Calculated properties

compound & system & theory & remark & result \\
\hline
gaseous WFCl4 & name: tetrachlorofluorotungsten & G0W0@ωB97X-D3(BJ)//ωB97X-D3(BJ) & not checked against measurements & IE of occupied level 7, numbered from the top with degenerate levels merged 13.8 eV; IE of occupied level 8, numbered from the top with degenerate levels merged 14.0 eV; IE of occupied level 9, numbered from the top with degenerate levels merged 14.5 eV; IE of occupied level 10, numbered from the top with degenerate levels merged 14.6 eV; IE of occupied level 11, numbered from the top with degenerate levels merged 14.7 eV; IE of occupied level 12, numbered from the top with degenerate levels merged 15.0 eV \\
C-type yttrium oxide & nearest-neighbor Si_Y–Hf_Y pair, charge -1, C1 symmetry & RPBE at r2SCAN's lattice & - & mean Si–O distance (defect Si to 2 O neighbours) 1.733 Å \\